Q: What does r2SCAN give for tetragonal ordered W0.25Mo0.75 (P4/mmm)?
A: The mean magnitude of the group velocity on the Fermi surface is 4.942 10⁵ m/s.

Q: What does r2SCAN give for cubic TiH2 (under an applied pressure of 2 GPa)?
A: The density of electronic states g(E) within roughly 0.2 eV on either side of the Fermi level is 0.535 states/eV per atom, the mean magnitude of the group velocity on the Fermi surface is 2.024 10⁵ m/s, the direction-averaged Drude plasma frequency is 3.034 eV and the mean ρ0 × λ over crystal directions is 10.62 10⁻¹⁶ Ω m².

Task: estimate the PBEsol result for Sc2InN3 (I4/mmm) (+2.4% uniaxial strain along [001]).
Answer: vt (polycrystal) 4.690 km s⁻¹ and ΘD (elastic) 679.2 K

Measurements on BeSe (F-43m) find a band gap of 4.3 eV (adamantine, 300 K).
Q: What does LDA give for zinc blende BeSe?
A: The theoretical band gap Eg is 2.40 eV.